Computed values

[PBE0-D3(BJ)] gaseous CH3NCHC(CH2)OH: shortest carbon-nitrogen distance = 1.260 Å, longest carbon-nitrogen bond length = 1.44 Å